Calculated properties

According to PET-MAD-S 1.6 (machine-learned potential), Sc2VC2 (space group C2/c) has an atomic volume of 13.6 A^3/atom.
According to r²SCAN+rVV10, InGa4As2Sb3 (space group I-4m2) has an atomic volume of 27.1 A^3/atom.
At the PBEsol level, Fe8Au (space group C2/m) shows an atomic volume of 11.9 A^3/atom.
According to r²SCAN, Cu2HgSiS4 (space group I-42m) has an atomic volume of 19.2 A^3/atom.
According to GAM, Ba4SiGeTe8 (space group Pm) has an atomic volume of 41.5 A^3/atom.
According to r²SCAN+D3(BJ), SiGeC2 (space group Pmn21) has an atomic volume of 11.6 A^3/atom.
According to rev-vdW-DF2, Al2SnIBr5 (space group P1) has an atomic volume of 34.0 A^3/atom.
At the MACE-MPA-0 (machine-learned potential) level, HfPd8Al2 (space group Immm) shows an atomic volume of 15.9 A^3/atom.
At the PBEsol level, Cd2ZnS3 (space group Pmn21) shows an atomic volume of 22.7 A^3/atom.
According to PET-OMat-S (machine-learned potential), FeCo3Pd3 (space group Imm2) has an atomic volume of 13.1 A^3/atom.
According to r²SCAN, Pt3Pd2 (space group I4/mmm) has an atomic volume of 15.1 A^3/atom.
According to r²SCAN, Ti3V5Cr16 (space group P-43m) has an atomic volume of 12.6 A^3/atom.